Within LDA, a freestanding sheet of Zr2HfSe6 is found to have an ionisation energy of 5.62 eV.
A freestanding sheet of Sb2S3 was studied in r2SCAN, where its ionisation energy equals 5.49 eV.
A sheet of Mn2AsPS6 was studied in SCAN (remark: doubtful), where its ionisation energy equals 5.62 eV.
Within PBE, a freestanding sheet of Ga3TeSeS (under an in-plane biaxial strain of +3%) is found to have an ionisation energy of 5.33 eV.
A freestanding sheet of MoSSe was studied in r2SCAN, where its ionisation energy equals 5.82 eV.
A freestanding sheet of GeSb2SeTe3 was studied in rVV10 (remark: doubtful), where its ionisation energy equals 4.81 eV.
A freestanding sheet of AsP (under an in-plane biaxial strain of -0.75%) was studied in PBEsol, where its ionisation energy equals 4.44 eV.
A sheet of ZrS2 (on the lattice of ZrSe2) was studied in r2SCAN, where its ionisation energy equals 6.98 eV.